| formula | space group | theory | result |
|---|---|---|---|
| tetragonal BaAlGeF | P4/nmm | r²SCAN | B0 54 GPa |
| monoclinic K(UO₂)₂(C₂O₄)₂(OH)·2H₂O | P2₁/m | r2SCAN+U shifted to the HSE06 gap | photon energy at which the direct absorption coefficient reaches 1 μm⁻¹ 4.38 eV; calculated blueshift of the absorption onset from the bandgap 0.05 eV; photon energy at which the direct absorption coefficient reaches 10 μm⁻¹ 4.69 eV; α_dir(589 nm) 0.00 per μm; maximum theoretical PV efficiency for a 0.5-micrometer-thick absorber (direct absorption only) 0.0 % |
| tetragonal Cu₂WTe₄ | P4̄2m | r2SCAN+rVV10 | valence-band hole effective mass within the ab plane 0.42 m0; hole effective mass along the c axis 4.8 m0 |
| Ti2Ir2Sn | P4/mbm | r²SCAN | density of states at the Fermi energy 0.17 per eV per atom |
| Mo6Mn6P7 | P-6 | r²SCAN | N_4d(EF) of Mo in states/(eV·Mo atom) 0.63; N_3d(EF) of Mn in states/(eV·Mn atom) 0.40; N_3p(EF) of P in states/(eV·P atom) 0.080 |
| monoclinic Sr₃Cu₂P₄ | C2/m | r²SCAN | unscreened intraband plasma energy 1.86 eV; smallest principal Drude plasma energy ħω_p 0.76 eV; position of the lowest plasmon resonance 13.82 eV; solar absorptance of an opaque sample 59 %; visible light transmission (VLT) through a 10 nm film 41 %; hyperbolic bandwidth 0.35 eV |
| tetragonal ScPt₂Au | P4/mmm | r²SCAN | distance between the nearest platinum and gold atoms 2.83 Å; distance between the nearest scandium and platinum atoms 2.83 Å |
| tetragonal La₂HAsO | I4̄m2 | r²SCAN | electron DOS mass mde 0.54 m0; Nc at 300 K 1e+19 cm⁻³; ΔE to next CB 1.31 eV; hole effective mass 0.77 m0; hole density-of-states effective mass 2.6 m0; effective density of states in the valence band at 300 K 1e+20 cm⁻³ |